Calculated properties

| Formula | System | Theory | Remark | Length of the new Al-Br bond in the product [Å] |
|---|---|---|---|---|
| bare (0001)-oriented α-Al2O3 surface | etch step *AlBr2 + HBr(g) → *AlBr2-Br + H (on 1 O) (HBr splitting its H-Br bond; once the site has reacted with 2 HBr), 1.37 nm² cell | r²SCAN+rVV10 | the reference surface relaxed to a lower form; the site starts with other ligands than the equation's | 2.60 |